First-principles data

According to DFT (PBEsol), platinum cobalt oxide (CoPtO2) (R-3m) (remark: not checked against measurements) has a ρ₀λ product along a (constant mean free path approximation) of 13.7 ×10⁻¹⁶ Ω m², a ρ₀λ product along c (constant mean free path approximation) of 6800 ×10⁻¹⁶ Ω m² and a ρλ averaged over directions at constant λ of 20.6 ×10⁻¹⁶ Ω m².